DFT results

Task: estimate the r²SCAN result for Nb2GaC MAX phase ((0001) biaxial strain, ε = +0.75%).
Answer: min. optical phonon freq. at Γ (imag. as negative) 83.32 1/cm

Task: estimate the PBEsol+U result for Ba3WO6 [R-3].
Answer: average volume per atom 18.1 Å^3/atom

Task: estimate the BLYP result for AlVO4 [No. 216].
Answer: min. optical phonon freq. at Γ (imag. as negative) 25.83 1/cm

Q: What does AM05 give for BaIn2Ga2 [No. 139] (P = 2 GPa)?
A: The N(E) within ~0.2 eV of E_F is 0.221 states/eV per atom.